First-principles data

DFT-HSE06 gives Ca on Ga's site next to Mn on Ga's site in wurtzite GaN in P63mc (charge 0, spin 3/2, about Cs symmetry, nucleus: Ga with 4 N at 1.89 to 2.03 Å, 3.3 Å from the atom with the most spin, mean of 2 alike) a ⁶⁹Ga quadrupole coupling constant of 20.1 MHz, an electric field gradient asymmetry parameter of 0.59, an integrated spin magnetization in the atom's Voronoi volume of 0.009 electrons, a l = 0 projected spin population in the atom's PAW sphere of 0.004 electrons and a spin-up minus spin-down p occupation in the atom's PAW sphere of 0.006 electrons.